Simulation summary

Q: What does r2SCAN+rVV10 give for the etch step Br2(g) → Br (on 1 O) + Br (on 2 Zr), with the surface's O-Zr and Zr-O formed, and O-Zr and Zr-O parted (Br2 breaking its Br-Br bond) on bare m-ZrO2(001) surface (1.07 nm² surface cell) (remark: the saddle covers only a later part of the step; the saddle may be that of another motion; the surface is metastable, as it has a lower form)?
A: The Bader charge of the reacting Zr atom in the activated complex is 2.59 e and the Bader charge of the reacting O atom in the activated complex is -1.03 e.

Q: What does r2SCAN+rVV10 give for the ligand transfer F* + SiCl2(CH3)2 → Cl* + SiFCl(CH3)2, which hands Cl to a top Zr atom (originally bonded to 6 F) on (-111) face of β-ZrF4 (1.80 nm² surface cell)?
A: The Bader charge of the reacting Zr atom in the activated complex is 2.85 e, the Bader charge of the reacting F atom in the activated complex is -0.83 e, the Bader charge of the reacting Si atom in the activated complex is 2.95 e and the Bader charge of the reacting Cl atom in the activated complex is -0.62 e.